{"compound": "diamond cubic Si", "system": "complex formed by substitutional C and H in an interstitial position, most favourable atomic arrangement for each defect charge", "method": "HSE06", "shift of the defect formation energy on -1.5% hydrostatic volume change, q = +1, Fermi level pinned at the valence band maximum [meV]": -94, "shift of the defect formation energy on +1.5% hydrostatic volume change, q = +1, Fermi level pinned at the valence band maximum [meV]": 88, "formation energy shift for q = +1 at EF = EV under -2% in-plane biaxial strain on (001), energetically preferred orientation [meV]": -89, "formation energy shift for q = +1 at EF = EV under +2% in-plane biaxial strain on (001), energetically preferred orientation [meV]": 291, "change in defect formation energy at -1% strain under uniaxial stress along [110] for charge state +1, most favorable orientation, Fermi level at the VBM [meV]": -5, "change in defect formation energy at +1% strain under uniaxial stress along [110] for charge state +1, most favorable orientation, Fermi level at the VBM [meV]": 26}
{"compound": "c-In2O3", "system": "complex formed by Al at the In position and N at the O position, most favourable atomic arrangement for each defect charge", "method": "HSE06", "remark": "the supercell may bias an open shell's anisotropy; not checked against measurements", "hydrostatic strain-induced shift in formation energy for charge state q = 0 at ΔV/V = -1.5% [meV]": -155, "hydrostatic strain-induced shift in formation energy for charge state q = 0 at ΔV/V = +1.5% [meV]": 145, "change in defect formation energy at -2% biaxial strain in the (001) plane, most favorable orientation, charge state 0 [meV]": -277, "change in defect formation energy at +2% biaxial strain in the (001) plane, most favorable orientation, charge state 0 [meV]": 144, "strain-induced shift in formation energy for the lowest-energy defect orientation, uniaxial stress along [110], -1% strain, q = 0 [meV]": -54, "strain-induced shift in formation energy for the lowest-energy defect orientation, uniaxial stress along [110], +1% strain, q = 0 [meV]": 20}